Relaxed structures from a DFT study of Ge at the Σ3 (112)[1-10] symmetric tilt grain boundary in fcc Cu

They can include metastable forms and reference structures, such as a clean host or a free molecule. Learned potentials proposed many of the starting structures, and made any amorphous part.

A periodic cell (Cu231Ge), relaxed in r2SCAN with the first 20 atoms held:
232
Lattice="5.0567 6.1932 0 -5.0567 6.1932 0 0 0 42.5377" pbc="T T T"
Cu 0 0.061 0.922
Cu -1.264 4.151 0.874
Cu 1.264 4.15 0.874
Cu -2.528 6.254 0.922
Cu 0 6.254 0.922
Cu 2.528 6.254 0.922
Cu -1.264 10.344 0.874
Cu 1.264 10.344 0.874
Cu -2.529 3.63 40.982
Cu 0 3.63 40.982
Cu 2.529 3.63 40.982
Cu 0 9.823 40.982
Cu -3.793 5.758 41.424
Cu -1.264 5.758 41.424
Cu 1.264 5.758 41.424
Cu 3.793 5.758 41.424
Cu -1.264 1.926 42.401
Cu 1.264 1.926 42.401
Cu -1.264 8.119 42.401
Cu 1.264 8.119 42.401
Cu 0.001 2.328 2.024
Cu -2.527 8.521 2.024
Cu 0.001 8.522 2.024
Cu 2.53 8.522 2.023
Cu -3.791 6.579 2.957
Cu -1.263 6.579 2.958
Cu 1.266 6.579 2.957
Cu 3.794 6.579 2.957
Cu -2.526 4.494 3.236
Cu 0.003 4.494 3.236
Cu 2.531 4.494 3.237
Cu 0.003 10.688 3.237
Cu -1.262 2.532 4.209
Cu 1.267 2.532 4.209
Cu -1.262 8.726 4.209
Cu 1.266 8.726 4.209
Cu 0.001 0.483 5.03
Cu -2.527 6.676 5.03
Cu 0.001 6.676 5.03
Cu 2.53 6.676 5.03
Cu -1.264 4.612 5.553
Cu 1.265 4.612 5.554
Cu -1.264 10.805 5.554
Cu 1.265 10.805 5.554
Cu 0 2.577 6.396
Cu -2.528 8.771 6.395
Cu 0 8.771 6.396
Cu 2.528 8.771 6.396
Cu -3.794 6.7 7.156
Cu -1.265 6.7 7.156
Cu 1.263 6.7 7.156
Cu 3.791 6.7 7.156
Cu -2.531 4.64 7.799
Cu -0.003 4.64 7.799
Cu 2.525 4.64 7.799
Cu -0.003 10.833 7.799
Cu -1.267 2.586 8.58
Cu 1.262 2.586 8.581
Cu -1.267 8.779 8.581
Cu 1.261 8.779 8.582
Cu -0.004 0.519 9.318
Cu -2.532 6.713 9.319
Cu -0.004 6.712 9.319
Cu 2.525 6.712 9.318
Cu -3.798 4.652 10.009
Cu -1.27 4.652 10.011
Cu 1.259 4.652 10.009
Cu 3.787 4.652 10.009
Cu -0.005 2.593 10.767
Cu -2.533 8.786 10.77
Cu -0.006 8.786 10.769
Cu 2.523 8.786 10.767
Cu -3.8 6.722 11.496
Cu -1.271 6.723 11.496
Cu 1.258 6.723 11.496
Cu 3.786 6.723 11.497
Cu -2.537 4.659 12.204
Cu -0.007 4.66 12.204
Cu 2.521 4.66 12.205
Cu -0.008 10.853 12.205
Cu -1.272 2.598 12.96
Cu 1.255 2.599 12.961
Cu -1.272 8.791 12.966
Cu 1.257 8.792 12.961
Cu -0.009 0.538 13.68
Cu -2.538 6.73 13.677
Cu -0.008 6.73 13.678
Cu 2.52 6.731 13.68
Cu -3.803 4.666 14.39
Cu -1.274 4.667 14.387
Cu 1.255 4.667 14.391
Cu 3.783 4.668 14.392
Cu -0.012 2.607 15.162
Cu -2.541 8.799 15.164
Cu -0.008 8.799 15.164
Cu 2.52 8.8 15.163
Cu -3.804 6.743 15.858
Cu -1.276 6.741 15.856
Cu 1.253 6.743 15.859
Cu 3.781 6.745 15.859
Cu -2.542 4.671 16.565
Cu -0.011 4.672 16.566
Cu 2.516 4.676 16.567
Cu -0.012 10.869 16.567
Cu -1.278 2.615 17.387
Cu 1.247 2.609 17.385
Cu -1.278 8.816 17.372
Cu 1.255 8.803 17.386
Cu -0.019 0.558 18.027
Cu -2.557 6.747 18.016
Cu 0 6.748 18.017
Cu 2.52 6.751 18.027
Cu -1.278 4.661 18.732
Cu 1.267 4.654 18.735
Cu 3.779 4.669 18.737
Cu 1.235 10.848 18.736
Cu -0.018 2.641 19.692
Cu -2.552 8.842 19.696
Cu -0.003 8.841 19.698
Cu 2.519 8.833 19.694
Cu -3.837 6.705 20.16
Ge -1.28 6.712 20.153
Cu 1.277 6.704 20.16
Cu 3.777 6.702 20.16
Cu -1.281 4.309 21.142
Cu 1.26 4.313 21.139
Cu -1.28 10.522 21.132
Cu 1.237 10.507 21.139
Cu -1.278 2.101 22.164
Cu 1.237 2.102 22.183
Cu -2.553 6.187 22.201
Cu -0.007 6.187 22.201
Cu 2.518 6.188 22.2
Cu 5.036 6.188 22.2
Cu -1.278 8.307 22.19
Cu 1.263 8.295 22.183
Cu -2.542 3.935 23.313
Cu -0.017 3.935 23.313
Cu 2.514 3.939 23.309
Cu -0.016 10.132 23.309
Cu -3.808 5.888 24.237
Cu -1.279 5.89 24.24
Cu 1.249 5.888 24.236
Cu 3.778 5.888 24.241
Cu -0.016 1.778 24.542
Cu -2.543 7.973 24.531
Cu -0.013 7.973 24.532
Cu 2.517 7.971 24.543
Cu -1.278 3.749 25.501
Cu 1.251 3.748 25.498
Cu -1.279 9.941 25.499
Cu 1.249 9.942 25.498
Cu -2.542 5.802 26.314
Cu -0.013 5.802 26.314
Cu 2.514 5.801 26.314
Cu -0.013 11.994 26.314
Cu 1.253 1.672 26.847
Cu -1.276 7.866 26.847
Cu 1.252 7.866 26.848
Cu -1.276 1.671 26.851
Cu -2.541 3.708 27.685
Cu -0.011 3.708 27.685
Cu 2.516 3.708 27.684
Cu -0.012 9.901 27.684
Cu -3.804 5.778 28.443
Cu -1.275 5.78 28.442
Cu 1.253 5.779 28.443
Cu 3.781 5.778 28.443
Cu -0.009 1.646 29.091
Cu -2.538 7.839 29.091
Cu -0.01 7.84 29.091
Cu 2.519 7.839 29.091
Cu -1.274 3.7 29.869
Cu 1.255 3.7 29.87
Cu -1.274 9.893 29.869
Cu 1.254 9.893 29.871
Cu -2.537 5.767 30.606
Cu -0.009 5.767 30.606
Cu 2.52 5.767 30.606
Cu -0.009 11.96 30.606
Cu -1.272 1.634 31.301
Cu 1.257 1.634 31.301
Cu -1.272 7.828 31.3
Cu 1.257 7.827 31.301
Cu -2.536 3.694 32.056
Cu -0.007 3.694 32.057
Cu 2.521 3.694 32.056
Cu -0.008 9.887 32.056
Cu -3.799 5.756 32.785
Cu -1.27 5.757 32.785
Cu 1.258 5.757 32.785
Cu 3.786 5.756 32.785
Cu -0.006 1.627 33.494
Cu -2.534 7.82 33.494
Cu -0.005 7.82 33.494
Cu 2.523 7.82 33.494
Cu -1.269 3.687 34.25
Cu 1.26 3.687 34.249
Cu -1.269 9.88 34.25
Cu 1.259 9.88 34.249
Cu -2.532 5.749 34.967
Cu -0.004 5.749 34.967
Cu 2.524 5.749 34.967
Cu -0.004 11.942 34.967
Cu -1.267 1.62 35.679
Cu 1.261 1.62 35.678
Cu -1.267 7.814 35.679
Cu 1.261 7.814 35.679
Cu -2.531 3.681 36.454
Cu -0.002 3.681 36.454
Cu 2.525 3.681 36.454
Cu -0.003 9.874 36.454
Cu -3.794 5.738 37.144
Cu -1.266 5.738 37.145
Cu 1.262 5.738 37.145
Cu 3.791 5.738 37.145
Cu -0.001 1.615 37.852
Cu -2.529 7.808 37.852
Cu -0.001 7.808 37.852
Cu 2.527 7.808 37.852
Cu -1.265 3.673 38.68
Cu 1.264 3.673 38.68
Cu -1.265 9.866 38.68
Cu 1.264 9.866 38.68
Cu -2.528 5.724 39.306
Cu 0 5.724 39.306
Cu 2.528 5.724 39.306
Cu 0 11.917 39.306
Cu -1.263 1.608 40.012
Cu 1.265 1.609 40.013
Cu -1.263 7.802 40.013
Cu 1.265 7.802 40.013

A periodic cell (Cu231Ge), relaxed in r2SCAN with the first 20 atoms held:
232
Lattice="5.0567 6.1932 0 -5.0567 6.1932 0 0 0 42.5377" pbc="T T T"
Cu 0 0.061 0.922
Cu -1.264 4.151 0.874
Cu 1.264 4.15 0.874
Cu -2.528 6.254 0.922
Cu 0 6.254 0.922
Cu 2.528 6.254 0.922
Cu -1.264 10.344 0.874
Cu 1.264 10.344 0.874
Cu -2.529 3.63 40.982
Cu 0 3.63 40.982
Cu 2.529 3.63 40.982
Cu 0 9.823 40.982
Cu -3.793 5.758 41.424
Cu -1.264 5.758 41.424
Cu 1.264 5.758 41.424
Cu 3.793 5.758 41.424
Cu -1.264 1.926 42.401
Cu 1.264 1.926 42.401
Cu -1.264 8.119 42.401
Cu 1.264 8.119 42.401
Cu 0.001 2.329 2.024
Cu -2.527 8.522 2.023
Cu 0.001 8.522 2.024
Cu 2.53 8.522 2.024
Cu -3.791 6.579 2.957
Cu -1.263 6.579 2.957
Cu 1.265 6.579 2.957
Cu 3.794 6.579 2.957
Cu -2.526 4.494 3.237
Cu 0.003 4.494 3.237
Cu 2.531 4.494 3.236
Cu 0.003 10.688 3.236
Cu -1.262 2.532 4.209
Cu 1.266 2.533 4.209
Cu -1.262 8.726 4.208
Cu 1.266 8.726 4.209
Cu 0.001 0.483 5.029
Cu -2.527 6.676 5.03
Cu 0.001 6.676 5.03
Cu 2.529 6.676 5.029
Cu -1.264 4.611 5.555
Cu 1.265 4.612 5.554
Cu -1.264 10.805 5.554
Cu 1.264 10.805 5.555
Cu 0 2.577 6.395
Cu -2.528 8.77 6.395
Cu -0.001 8.77 6.395
Cu 2.528 8.77 6.395
Cu -3.794 6.7 7.156
Cu -1.266 6.699 7.157
Cu 1.263 6.699 7.156
Cu 3.791 6.699 7.155
Cu -2.532 4.639 7.799
Cu -0.003 4.639 7.799
Cu 2.526 4.639 7.799
Cu -0.004 10.832 7.799
Cu -1.268 2.585 8.58
Cu 1.261 2.586 8.58
Cu -1.268 8.778 8.581
Cu 1.261 8.778 8.58
Cu -0.005 0.518 9.318
Cu -2.533 6.711 9.319
Cu -0.004 6.711 9.319
Cu 2.524 6.711 9.318
Cu -1.27 4.651 10.01
Cu 1.259 4.651 10.009
Cu 3.787 4.651 10.011
Cu 1.258 10.844 10.01
Cu -0.006 2.592 10.767
Cu -2.535 8.785 10.768
Cu -0.006 8.785 10.768
Cu 2.523 8.785 10.768
Cu -3.8 6.722 11.496
Cu -1.271 6.722 11.496
Cu 1.258 6.722 11.496
Cu 3.786 6.721 11.498
Cu -2.537 4.659 12.203
Cu -0.008 4.659 12.203
Cu 2.519 4.659 12.205
Cu -0.008 10.852 12.205
Cu -1.273 2.597 12.962
Cu 1.255 2.598 12.961
Cu -1.273 8.791 12.959
Cu 1.256 8.791 12.961
Cu -0.009 0.536 13.68
Cu -2.538 6.729 13.677
Cu -0.009 6.729 13.677
Cu 2.518 6.729 13.68
Cu -3.802 4.666 14.392
Cu -1.275 4.665 14.387
Cu 1.254 4.666 14.392
Cu 3.782 4.665 14.39
Cu -0.011 2.604 15.167
Cu -2.54 8.798 15.161
Cu -0.011 8.798 15.161
Cu 2.517 8.798 15.167
Cu -3.804 6.743 15.859
Cu -1.277 6.74 15.854
Cu 1.251 6.742 15.859
Cu 3.78 6.74 15.857
Cu -2.538 4.674 16.563
Cu -0.017 4.674 16.563
Cu 2.515 4.672 16.568
Cu -0.012 10.865 16.568
Cu -1.279 2.611 17.387
Cu 1.249 2.614 17.386
Cu -1.279 8.802 17.374
Cu 1.251 8.807 17.387
Cu -0.013 0.561 18.025
Cu -2.541 6.755 18.026
Cu -0.019 6.756 18.026
Cu 2.512 6.755 18.025
Cu -3.79 4.675 18.724
Cu -1.278 4.668 18.733
Cu 1.233 4.676 18.723
Cu 3.777 4.668 18.726
Cu -0.019 2.637 19.691
Cu -2.557 8.825 19.667
Cu -0.005 8.826 19.666
Cu 2.516 8.83 19.691
Cu -3.799 6.716 20.152
Cu -1.281 6.703 20.157
Cu 1.236 6.718 20.152
Cu 3.775 6.718 20.152
Cu -1.281 4.333 21.125
Cu 1.217 4.329 21.124
Ge -1.281 10.498 21.13
Cu 1.278 10.52 21.126
Cu -1.277 2.114 22.149
Cu 1.239 2.1 22.155
Cu -2.546 6.193 22.195
Cu -0.015 6.194 22.195
Cu 2.508 6.199 22.198
Cu 5.045 6.2 22.198
Cu -1.277 8.277 22.195
Cu 1.264 8.293 22.16
Cu -2.536 3.942 23.306
Cu -0.02 3.943 23.305
Cu 2.5 3.93 23.319
Cu 0 10.123 23.32
Cu -3.806 5.889 24.239
Cu -1.279 5.895 24.237
Cu 1.249 5.889 24.239
Cu 3.779 5.897 24.252
Cu -0.012 1.784 24.518
Cu -2.543 7.971 24.544
Cu -0.011 7.971 24.544
Cu 2.516 7.976 24.52
Cu -1.277 3.749 25.494
Cu 1.248 3.748 25.496
Cu -1.277 9.94 25.5
Cu 1.254 9.94 25.497
Cu -2.538 5.803 26.314
Cu -0.014 5.803 26.314
Cu 2.513 5.798 26.315
Cu -0.009 11.991 26.316
Cu -1.275 1.67 26.838
Cu 1.252 1.67 26.846
Cu 1.255 7.863 26.847
Cu -1.274 7.865 26.855
Cu -2.538 3.707 27.682
Cu -0.012 3.706 27.681
Cu 2.516 3.706 27.685
Cu -0.009 9.899 27.685
Cu -3.801 5.777 28.443
Cu -1.274 5.777 28.444
Cu 1.253 5.777 28.443
Cu 3.783 5.777 28.44
Cu -0.009 1.645 29.088
Cu -2.538 7.838 29.092
Cu -0.007 7.838 29.092
Cu 2.521 7.838 29.088
Cu -1.272 3.698 29.868
Cu 1.255 3.698 29.87
Cu -1.273 9.892 29.869
Cu 1.257 9.892 29.87
Cu -2.536 5.765 30.607
Cu -0.007 5.765 30.607
Cu 2.521 5.766 30.604
Cu -0.008 11.959 30.604
Cu -1.27 1.633 31.3
Cu 1.257 1.633 31.301
Cu -1.27 7.826 31.3
Cu 1.258 7.826 31.301
Cu -2.534 3.692 32.056
Cu -0.007 3.692 32.056
Cu 2.522 3.693 32.056
Cu -0.006 9.886 32.056
Cu -3.798 5.756 32.784
Cu -1.27 5.756 32.785
Cu 1.259 5.755 32.784
Cu 3.787 5.755 32.784
Cu -0.005 1.626 33.494
Cu -2.533 7.819 33.494
Cu -0.004 7.819 33.494
Cu 2.524 7.819 33.493
Cu -1.268 3.686 34.25
Cu 1.26 3.686 34.249
Cu -1.268 9.88 34.249
Cu 1.26 9.879 34.249
Cu -2.532 5.748 34.966
Cu -0.003 5.748 34.966
Cu 2.525 5.748 34.966
Cu -0.003 11.941 34.966
Cu -1.267 1.62 35.678
Cu 1.262 1.62 35.678
Cu -1.266 7.813 35.679
Cu 1.262 7.813 35.678
Cu -2.531 3.68 36.454
Cu -0.002 3.68 36.454
Cu 2.526 3.68 36.453
Cu -0.002 9.873 36.454
Cu -3.794 5.737 37.144
Cu -1.266 5.737 37.144
Cu 1.263 5.737 37.144
Cu 3.791 5.738 37.144
Cu -0.001 1.614 37.852
Cu -2.529 7.807 37.852
Cu 0 7.808 37.852
Cu 2.528 7.808 37.852
Cu -1.265 3.672 38.68
Cu 1.264 3.672 38.68
Cu -1.264 9.865 38.679
Cu 1.264 9.866 38.68
Cu -2.528 5.724 39.306
Cu 0 5.724 39.306
Cu 2.529 5.724 39.306
Cu 0 11.917 39.306
Cu -1.263 1.608 40.012
Cu 1.265 1.608 40.013
Cu -1.263 7.801 40.012
Cu 1.266 7.801 40.013

A periodic cell (Cu231Ge), relaxed in r2SCAN with the first 20 atoms held:
232
Lattice="5.0567 6.1932 0 -5.0567 6.1932 0 0 0 42.5377" pbc="T T T"
Cu 0 0.061 0.922
Cu -1.264 4.151 0.874
Cu 1.264 4.15 0.874
Cu -2.528 6.254 0.922
Cu 0 6.254 0.922
Cu 2.528 6.254 0.922
Cu -1.264 10.344 0.874
Cu 1.264 10.344 0.874
Cu -2.529 3.63 40.982
Cu 0 3.63 40.982
Cu 2.529 3.63 40.982
Cu 0 9.823 40.982
Cu -3.793 5.758 41.424
Cu -1.264 5.758 41.424
Cu 1.264 5.758 41.424
Cu 3.793 5.758 41.424
Cu -1.264 1.926 42.401
Cu 1.264 1.926 42.401
Cu -1.264 8.119 42.401
Cu 1.264 8.119 42.401
Cu 0.001 2.328 2.024
Cu -2.527 8.521 2.023
Cu 0.001 8.521 2.024
Cu 2.53 8.521 2.023
Cu -3.791 6.578 2.956
Cu -1.263 6.578 2.956
Cu 1.266 6.578 2.956
Cu 3.794 6.578 2.956
Cu -2.525 4.493 3.236
Cu 0.003 4.493 3.236
Cu 2.531 4.493 3.236
Cu 0.003 10.686 3.236
Cu -1.262 2.531 4.208
Cu 1.267 2.53 4.208
Cu -1.262 8.724 4.208
Cu 1.267 8.724 4.208
Cu 0.001 0.48 5.028
Cu -2.527 6.673 5.028
Cu 0.001 6.673 5.028
Cu 2.53 6.673 5.028
Cu -1.264 4.609 5.554
Cu 1.265 4.609 5.553
Cu -1.264 10.802 5.554
Cu 1.265 10.802 5.554
Cu 0.001 2.573 6.394
Cu -2.528 8.767 6.394
Cu 0 8.767 6.394
Cu 2.529 8.767 6.394
Cu -3.793 6.696 7.154
Cu -1.265 6.695 7.155
Cu 1.263 6.695 7.154
Cu 3.792 6.696 7.154
Cu -2.531 4.635 7.798
Cu -0.002 4.635 7.798
Cu 2.526 4.635 7.798
Cu -0.003 10.828 7.798
Cu -1.267 2.581 8.579
Cu 1.262 2.581 8.578
Cu -1.267 8.774 8.578
Cu 1.262 8.774 8.578
Cu -0.004 0.513 9.316
Cu -2.532 6.706 9.317
Cu -0.004 6.706 9.317
Cu 2.525 6.706 9.316
Cu -1.27 4.645 10.007
Cu 1.259 4.645 10.007
Cu 3.787 4.646 10.008
Cu 1.259 10.839 10.008
Cu -0.005 2.586 10.765
Cu -2.534 8.779 10.765
Cu -0.005 8.779 10.765
Cu 2.523 8.779 10.765
Cu -3.8 6.716 11.494
Cu -1.271 6.716 11.494
Cu 1.259 6.715 11.494
Cu 3.786 6.716 11.494
Cu -2.536 4.652 12.2
Cu -0.008 4.653 12.2
Cu 2.521 4.653 12.201
Cu -0.007 10.846 12.201
Cu -1.272 2.591 12.957
Cu 1.256 2.591 12.958
Cu -1.272 8.785 12.958
Cu 1.257 8.784 12.958
Cu -0.009 0.529 13.677
Cu -2.538 6.723 13.674
Cu -0.008 6.723 13.674
Cu 2.52 6.723 13.677
Cu -3.801 4.658 14.386
Cu -1.274 4.658 14.385
Cu 1.254 4.658 14.386
Cu 3.783 4.659 14.387
Cu -0.011 2.597 15.16
Cu -2.539 8.79 15.16
Cu -0.01 8.79 15.16
Cu 2.519 8.79 15.161
Cu -3.803 6.733 15.854
Cu -1.276 6.732 15.851
Cu 1.253 6.732 15.855
Cu 3.781 6.735 15.856
Cu -2.538 4.664 16.561
Cu -0.014 4.664 16.561
Cu 2.515 4.665 16.56
Cu -0.011 10.858 16.56
Cu -1.277 2.608 17.386
Cu 1.248 2.605 17.379
Cu -1.277 8.796 17.378
Cu 1.254 8.798 17.379
Cu -0.016 0.557 18.019
Cu -2.544 6.745 18.019
Cu -0.013 6.744 18.019
Cu 2.516 6.75 18.019
Cu -3.804 4.665 18.722
Cu -1.278 4.665 18.73
Cu 1.248 4.666 18.721
Cu 3.779 4.673 18.716
Cu -2.556 8.838 19.645
Cu -0.003 8.837 19.646
Cu -0.018 2.634 19.687
Cu 2.518 8.827 19.686
Cu -3.82 6.695 20.143
Cu -1.28 6.694 20.137
Cu 1.26 6.696 20.143
Cu 3.776 6.697 20.15
Cu -1.28 4.326 21.124
Cu 1.229 4.343 21.113
Cu -1.28 10.527 21.101
Cu 1.267 10.534 21.114
Cu -1.276 2.102 22.136
Cu 1.228 2.108 22.13
Ge -1.275 8.306 22.121
Cu 1.277 8.299 22.133
Cu -2.549 6.193 22.2
Cu -0.013 6.194 22.201
Cu 2.516 6.183 22.193
Cu 5.039 6.184 22.193
Cu -2.538 3.93 23.298
Cu -0.018 3.932 23.297
Cu 2.505 3.92 23.306
Cu -0.002 10.114 23.306
Cu -3.814 5.866 24.236
Cu 1.258 5.865 24.236
Cu 3.779 5.869 24.234
Cu -1.278 5.853 24.254
Cu -0.014 1.77 24.519
Cu 2.519 7.962 24.521
Cu -2.55 7.947 24.579
Cu -0.002 7.947 24.581
Cu -1.276 3.73 25.502
Cu 1.248 3.737 25.498
Cu -1.276 9.935 25.508
Cu 1.256 9.93 25.499
Cu -2.542 5.799 26.316
Cu -0.009 5.798 26.316
Cu 2.517 5.796 26.313
Cu -0.012 11.99 26.313
Cu -1.274 1.663 26.849
Cu 1.25 1.667 26.858
Cu -1.273 7.861 26.862
Cu 1.26 7.86 26.859
Cu -2.537 3.706 27.686
Cu -0.011 3.705 27.686
Cu 2.516 3.705 27.689
Cu -0.007 9.899 27.689
Cu -3.801 5.774 28.445
Cu -1.273 5.775 28.447
Cu 1.255 5.774 28.445
Cu 3.783 5.773 28.442
Cu -0.009 1.643 29.093
Cu -2.537 7.836 29.096
Cu -0.006 7.836 29.096
Cu 2.523 7.836 29.093
Cu -1.272 3.697 29.873
Cu 1.255 3.697 29.874
Cu -1.272 9.889 29.872
Cu 1.258 9.89 29.874
Cu -2.536 5.764 30.609
Cu -0.007 5.764 30.609
Cu 2.522 5.764 30.607
Cu -0.008 11.957 30.607
Cu -1.27 1.632 31.304
Cu 1.257 1.631 31.304
Cu -1.27 7.825 31.304
Cu 1.259 7.825 31.304
Cu -2.534 3.692 32.06
Cu -0.006 3.692 32.06
Cu 2.523 3.692 32.058
Cu -0.006 9.885 32.058
Cu -3.798 5.755 32.787
Cu -1.269 5.754 32.787
Cu 1.26 5.754 32.787
Cu 3.788 5.754 32.787
Cu -0.004 1.624 33.496
Cu -2.533 7.818 33.496
Cu -0.004 7.818 33.496
Cu 2.524 7.817 33.496
Cu -1.268 3.685 34.252
Cu 1.261 3.685 34.251
Cu -1.268 9.878 34.251
Cu 1.26 9.878 34.251
Cu -2.531 5.747 34.968
Cu -0.003 5.747 34.968
Cu 2.525 5.747 34.968
Cu -0.003 11.94 34.968
Cu -1.267 1.618 35.681
Cu 1.262 1.618 35.68
Cu -1.266 7.812 35.68
Cu 1.262 7.812 35.68
Cu -2.53 3.679 36.456
Cu -0.002 3.679 36.456
Cu 2.526 3.679 36.455
Cu -0.002 9.872 36.455
Cu -3.794 5.736 37.145
Cu -1.265 5.737 37.145
Cu 1.263 5.737 37.145
Cu 3.791 5.736 37.145
Cu 0 1.613 37.853
Cu -2.529 7.807 37.854
Cu 0 7.807 37.854
Cu 2.528 7.807 37.853
Cu -1.264 3.672 38.681
Cu 1.264 3.672 38.681
Cu -1.264 9.865 38.68
Cu 1.264 9.865 38.681
Cu -2.528 5.723 39.307
Cu 0.001 5.723 39.307
Cu 2.529 5.723 39.307
Cu 0 11.916 39.306
Cu -1.263 1.608 40.013
Cu 1.265 1.608 40.013
Cu -1.263 7.801 40.013
Cu 1.266 7.801 40.013
